First-principles data

According to HSE06, O interstitial defect near the interface between SiO$_{2}$ and the underlying Si$_{3}$N$_{4}$ (3.0 Å inside a-SiO$_{2}$ from interface 1, Si coordination number 2 (q = 0) and 2 (q = -2)) (remark: one site in one model; a metastable level; the defect moves or rebonds away from this site; its depth differs with its charge; this method missed its lab check) has a (0/-1) charge transition level above the a-Si$_{3}$N$_{4}$ VBM of 1.70 eV, a trap level (0/-1) below E$_{C}$ of a-Si$_{3}$N$_{4}$ of 2.74 eV, a (0/-1) charge transition level above the a-SiO$_{2}$ VBM of 4.09 eV and a trap level (0/-1) below E$_{C}$ of a-SiO$_{2}$ of 3.38 eV.